DFT results

[r2SCAN on r2SCAN+rVV10 geometries] free-standing (112) slab of tetragonal (P42/nmc) HfO2 with 8 cation layers, surface cell repeated 2 by 1, nothing adsorbed, indexed using cell edges of 3.6, 3.6 and 5.2 Å (remark: not checked against measurements): energy of the crystal that it was cut from relative to the bulk monoclinic (P21/c) phase = 147.5 meV per cation
[PBEsol on r2SCAN+rVV10 geometries] free-standing (110) slab of tetragonal (P42/nmc) Hf0.5Zr0.5O2 with 8 cation layers, indexed with a = 3.6 Å, b = 3.6 Å, c = 5.2 Å, Hf and Zr on alternating planes, each surface with 2 × (2 F in place of one O) per 26 Å² (remark: not checked against measurements): energy of the crystal that it was cut from relative to the bulk monoclinic (P21/c) phase = 106.6 meV per cation
[PBEsol on r2SCAN+rVV10 geometries] a free-standing (001) film of 8 cation layers cut from tetragonal (P42/nmc) ZrO2, indexed on a 3.6 × 3.6 × 5.2 Å cell, with 2 × (O replaced by 2 F) on each face per 26 Å² cell (remark: not checked against measurements): energy of the crystal that it was cut from relative to the bulk monoclinic (P21/c) phase = 78.7 meV per cation